DFT results

According to r2SCAN+rVV10, InSb3S6 (P21/m) has an energy separation between the two highest valence bands of 0.00 eV. At the r2SCAN+rVV10 level, BaGa₂Te₄ (#125) shows an energy separation between the two highest valence bands of 0.00 eV. At the r2SCAN+rVV10 level, CsCdBrCl₂ (#123) shows an energy separation between the two highest valence bands of 0.13 eV. At the r2SCAN meta-GGA level, Ho2(C2O4)(HPO3)2·4H2O (P-1) shows an energy separation between the two highest valence bands of 0.04 eV.